Computed values

| crystal | space group | system | method | remark | result |
|---|---|---|---|---|---|
| Sc2Co3Pt | P63/mmc | neutral Co-on-Pt antisite, 36-atom cell | HISS | - | density of states within about 0.4 eV of the Fermi energy 0.350 states/eV per atom; spin polarisation near the Fermi level -12.28 %; net spin magnetic moment per cell 22.26 Bohr magnetons; largest single-site spin moment (m_max) 1.861 Bohr magnetons |
| In2GaAl4P7 | Imm2 | Tl substituting for In, 1 in 4 | LDA | doubtful: it includes the strain energy of another functional's geometry | ΔE_sub 0.9 eV |
| IrGaAl4 | I41/amd | (010) surface, 8.4 Å film | HSE06 | - | calculated electronic band gap 0.0 eV |
| Y3Cu | P4/mmm, No. 123 | (1 1 0) surface plane, film 12.2 angstroms in thickness | HSE06 | - | calculated electronic band gap 0.0 eV |
| Ag2In | Cmcm, No. 63 | (0 0 1) surface plane, film 4.8 angstroms in thickness | HSE06 | - | calculated electronic band gap 0.0 eV |
| La6In2Al | P-62m, No. 189 | (10-10) surface plane, film 14.6 angstroms in thickness | HSE06 | - | work function 2.6 eV |
| RbAgF2 | R-3m | (11-20) surface, 12.3 Å film | PBEsol | - | surface energy per unit area 0.1 J m-2 |
| Au4GeSb3 | Pm-3m, No. 221 | neutral Vac_Au defect (next to 6 Sb), supercell of 32 atoms | v2-sregTM | - | density of states within about 0.4 eV of the Fermi energy 0.452 states/eV per atom |
| Nb3B2 | P4/mbm, No. 127 | S_B defect, substituted fraction x = 1/12 | HSE06 | - | density of states within about 0.4 eV of the Fermi energy 0.234 states/eV per atom |
| MgRhCuSn | F-43m, No. 216 | (1 1 0) surface plane, film 6.7 angstroms in thickness | BEEF-vdW | doubtful: it includes the strain energy of another functional's geometry | surface energy per unit area 0.9 J m-2 |
| V2CrGaO6 | R3 | neutral V interstitial, 40-atom cell | PBEsol | - | density of states within about 0.4 eV of the Fermi energy 0.462 states/eV per atom; spin polarisation near the Fermi level 80.48 %; net spin magnetic moment per cell 7 Bohr magnetons; largest single-site spin moment (m_max) 2.030 Bohr magnetons |
| La4RuIr | Cmmm | (100) surface, 4.7 Å film | r2SCAN+SOC | doubtful: it includes the strain energy of another functional's geometry | surface energy per unit area 0.8 J m-2 |